Simulation summary

crystal	space group	case	theory	result
ordered Ga0.25Al0.75N	P-43m	pressurized to 20 GPa	GGA-PBEsol	wavenumber of the lowest-lying optical phonon at the Brillouin zone centre (negative if imaginary) 242.2 cm-1; Tr(κ_L)/3 at 300 K 165.3 W m⁻¹ K⁻¹; average lattice thermal conductivity of the isotopically pure crystal at 300 K 178.2 W m⁻¹ K⁻¹
Ga4BAs3Sb2	R3m	-	LAK	calculated bandgap 0.00 eV